1. CaNaSb (F-43m): HSE06 calculated smallest valence-to-conduction band gap at the same k-point 2.455 eV, median ħω of optical transitions 4.351 eV
2. Hg4S3Se (P-4m2): PBEsol lowest optical phonon frequency at Γ (imaginary shown as negative) 17.84 cm^-1
3. Bi2CdS4 (R-3m): r2SCAN+D3(BJ) conduction-band effective mass 0.24 m0
4. PbTlGeO3F (P-6m2): HSE06+BSE lowest direct exciton binding energy 0.721 eV, lowest optically allowed excitonic transition energy 3.260 eV, RI at 589 nm (incl. excitons) 2.346